Q: What does PBEsol on r²SCAN+rVV10 geometries give for an isolated slab with 8 metal-atom layers built from bulk ferroelectric Pca21 HfO2 in the (101) orientation (polar axis c, in-plane lattice relaxed, with areas as cut, with 1 × (OH⁻ added on the positive face and H⁺ added on the negative face) per 36 Å² cell) (remark: not checked against measurements; rough, as the bare film leaves this phase)?
A: The reaction energy relative to the bare film per pair of charges added to the surfaces, with uptake of H2O (negative if favorable) is 0.139 eV.

Q: What does PBEsol on r²SCAN+rVV10 geometries give for a free-standing (001) slab of tetragonal (P42/nmc) ZrO2 with 6 cation layers (indexed on a 3.6 × 3.6 × 5.2 Å cell, with 3 H2O taken up on each face per 26 Å² cell) (remark: the same calculation in r2SCAN+rVV10 missed its lab check; the film left that phase as it relaxed, and what it became depends on the search)?
A: The average adsorption energy E_ads per H2O molecule, referenced to the clean slab (negative if favourable) is -1.067 eV.

Q: What does LDA on r²SCAN+rVV10 geometries give for a free-standing (001) film of 6 cation layers cut from polar orthorhombic (Pca21) Hf0.5Zr0.5O2 (polar axis c, Hf and Zr in alternate planes, with 2 × (O added as a peroxide) on each face per 26 Å² cell, faces named by its polarization as cut) (remark: not checked against measurements; the film left that phase as it relaxed, and what it became depends on the search; rough, as the bare film leaves this phase)?
A: The energy of the peroxide-bearing film minus that of the bare film and the O2 consumed, per added O is -0.169 eV.